| crystal | case | functional | zero-point correction to the activation barrier [eV] |
|---|---|---|---|
| W(110) + 0.9 Br nm⁻² (terrace) | etch step *WBr2 + *Br → WBr3(g) (the W is an adatom, and takes Br from the terrace), in-plane supercell area: 1.13 nm2 | r2SCAN+rVV10 | -0.01 |